tetragonal silica [No. 91] was studied in r²SCAN, where its total magnetic moment per atom equals 0.00 μB/atom.

orthorhombic Ge4O7F [No. 44] was studied in r²SCAN, where its density ρ equals 5.81 g/cm^3, its decomposition energy (negative if stable) equals 165 meV per atom, its cohesive energy per atom equals 4.72 eV atom⁻¹ and its electronic DOS g(EF) equals 0.09 per eV per atom.

Ba2SiSb4 [Cm] was studied in r²SCAN, where its shear modulus μ equals 18 GPa and its elastic modulus equals 47 GPa.

Within r²SCAN+rVV10, rhombohedral Tl2CaSe2 [No. 166] (temperature: 300) is found to have a maximum directional lattice thermal conductivity at 300 K from the Boltzmann transport equation with r2SCAN of 1.29 W/mK, a Tr(κL)/3 of the isotopically pure material at 300 K (BTE, r2SCAN functional) of 1.17 W/mK, a proportion of heat-carrying phonon scattering due to four-phonon interactions in an r2SCAN BTE calculation at 300 K of 9.3 %, a phonon mean-free-path at a normalised accumulated thermal conductivity of 0.5 at 300 K (Peierls–Boltzmann equation, r²SCAN) of 9.8 nm, an a-axis lattice thermal conductivity at 300 K (r2SCAN, phonon BTE) of 1.29 W/mK and a b-axis lattice thermal conductivity at 300 K from the Boltzmann transport equation with r2SCAN of 1.29 W/mK.

monoclinic BaPbAl4O8 [No. 4] was studied in Boltzmann equation in the hybrid HSE06, where its relative coherence contribution to the lattice thermal conductivity at 300 K (BTE, HSE06) equals 36.00 %, its ratio of largest to smallest principal lattice thermal conductivity at 300 K from the phonon Boltzmann equation at the HSE06 level equals 1.28, its LTC in the most thermally resistive direction at 300 K from the phonon Boltzmann equation at the HSE06 level equals 1.50 W/mK, its average frequency-normalised phonon broadening at 300 K at the HSE06 level equals 3.3 % and its average lattice thermal conductivity at 300 K from the Boltzmann transport equation (HSE06) equals 1.67 W/mK.

tetragonal gadolinium oxytelluride [No. 139] was studied in HSE06, where its calculated E_gap equals 2.00 eV.

rhombohedral Y2SnO2S2 [No. 166] was studied in r²SCAN, where its ΔEf equals -2.58 eV atom⁻¹.

orthorhombic Tl4Te2SeS [No. 26] was studied in optB86b-vdW, where its density ρ equals 8.16 g/cm^3, its decomposition energy (negative if stable) equals 73 meV per atom and its electronic DOS g(EF) equals 0.05 per eV per atom.

tetragonal germania [No. 141] was studied in PBEsol, where its density ρ equals 5.51 g/cm^3 and its decomposition energy (negative if stable) equals 72 meV per atom. Experiment gives GeO2 (tetragonal, P42/mnm) a density of 6.229 g/cm³.

orthorhombic digallium pentatelluride (1 0 0) [No. 58] was studied in r²SCAN+rVV10, where its specific surface energy equals 0.41 J/m2.

Within r²SCAN+rVV10, AcTe3 [Cmcm] is found to have a plasma frequency along the b axis of 0.46 eV, an ωp,c of 7.03 eV and a largest plasma energy ħω_p along any direction of 7.03 eV.

Within r²SCAN, with a core hole, orthorhombic NiSi3P4 [No. 31] (element: P) is found to have a mean P 2p3/2 BE (with core hole) of 129.37 eV and a site-to-site spread in P 2p3/2 binding energy (max − min) of 0.16 eV.

monoclinic Ag3AuIn2Ga2Te8 [No. 3] was studied in Boltzmann equation in r²SCAN+rVV10, where its wave-like tunneling fraction of the lattice thermal conductivity at 300 K from the Boltzmann transport equation with r2SCAN equals 26.00 %, its anisotropy factor κ_lat(max)/κ_lat(min) at T = 300 K from the BTE with the r2SCAN meta-GGA equals 1.26, its smallest eigenvalue of the κL tensor at 300 K (r2SCAN-BTE) equals 0.40 W/mK, its average relative linewidth ⟨Γ/ω⟩ at 300 K from the r2SCAN phonon Boltzmann equation equals 6.00 % and its isotropic average of the lattice thermal conductivity tensor at 300 K (Boltzmann transport, r2SCAN meta-GGA) equals 0.46 W/mK.

orthorhombic MgNiMnF6 [No. 31] was studied in r²SCAN+U, where its shear modulus μ equals 41 GPa and its elastic modulus equals 108 GPa.

rhombohedral boron nitride [No. 166] was studied in rev-vdW-DF2, where its ΔEf equals -1.34 eV atom⁻¹. Measurements on BN (phase not stated) find a formation enthalpy of -254.4 kJ/mol (298 K).

BaSr3Mn4O12 [R-3m] was studied in HSE06, on the structure from r²SCAN+U, where its optical dielectric constant equals 7.59.

cubic Li5Cu12Al12 [No. 217] was studied in r²SCAN, where its r.m.s. velocity on the Fermi surface equals 4.15 10⁵ m/s, its a-axis plasma frequency equals 3.42 eV, its plasma frequency along the b axis equals 3.42 eV and its ωp,c equals 3.42 eV.

Within r²SCAN, the (20-1) surface of monoclinic Dy2O3 [C2/m] (remark: 4f levels left out) is found to have an ionization potential (IP) of 6.45 eV.

HgAsP [Pna21] (temperature: 300) was studied in derived from AMSET without the carriers' screening of phonons (r²SCAN's bands fitted to HSE06's, with spin-orbit coupling), and from the phonons' Boltzmann equation (r²SCAN+rVV10), where its maximum p-type thermoelectric figure of merit at 600 K (κL scaled from 300 K) equals 1.65.

Bi4Po3 [R-3m] was studied in optB86b-vdW, where its ΔEf equals -0.10 eV atom⁻¹.

Within HSE06, LaSc3Te6 [Cmc21] is found to have a calculated smallest direct gap of 1.76 eV, a density ρ of 5.08 g/cm^3 and a decomposition energy (negative if stable) of 12 meV per atom.

Within r²SCAN, La3Ni2S7 [I4/mmm] is found to have a max. atomic moment of 0.70 Bohr magnetons, a volume magnetization μ0M of 0.00 T, a magnitude of the spin polarisation P at the Fermi energy of 0.00 % and a lowest energy among non-FM spin configurations, referenced to FM of -38.8 meV per magnetic atom.

Within r²SCAN, monoclinic RhIrSb2Se2 [No. 4] is found to have a shear modulus μ of 82 GPa and an elastic modulus of 204 GPa.

orthorhombic Sn3SbTe2 [No. 71] was studied in r²SCAN+rVV10, where its Ep,mid/Ep,max of the three principal plasma energies equals 0.73, its solar absorption efficiency of a flat surface equals 28 %, its plasmonic FOM (−Re ε/Im ε) at 350 nm equals 1.88, its 350 nm reflectivity equals 78 % and its reflectance contrast between polarisations at 350 nm equals 0 points.

Within r²SCAN, orthorhombic AcZn2 [No. 74] is found to have a density ρ of 8.15 g/cm^3, a decomposition energy (negative if stable) of -24 meV per atom, a cohesive energy per atom of 2.48 eV atom⁻¹ and an electronic DOS g(EF) of 0.89 per eV per atom.

monoclinic BaCaTaN3 [No. 9] (pair: Ba Ca) was studied in PET-MAD, in a cluster expansion on structures that the potential relaxed and DFT didn't, where its chemical ordering energy from a cluster expansion fitted to a machine-learning potential equals 26 meV per atom.

Ba3BiN [P63/mmc] was studied in HSE06, where its calculated E_gap equals 1.45 eV.

tetragonal RuPtAl2 [No. 123] (spin-orbit: if heavy) was studied in the bands' velocities (r²SCAN, with PBEsol's spin-orbit correction), where its r2SCAN plasma frequency equals 4.71 eV.

MgBe2N2 [P-3m1] (gap: G0W0) was studied in r²SCAN with the gap of G₀W₀@r²SCAN, with independent particles, where its largest principal static electronic refractive index n(0) equals 2.02 and its oscillator energy in the single-oscillator model of refractive index dispersion equals 11.5 eV.

monoclinic Si5C2N4 [No. 8] was studied in HSE06, where its ΔEf equals -0.77 eV atom⁻¹.

rhombohedral UWO6 [No. 148] was studied in r²SCAN+U, where its atomic volume equals 14.9 Å³ per atom.

ZnGeN2 [Pmc21] was studied in HSE06 with spin-orbit coupling where it matters, at 300 K, where its HSE06 electron DOS mass equals 0.22 m0.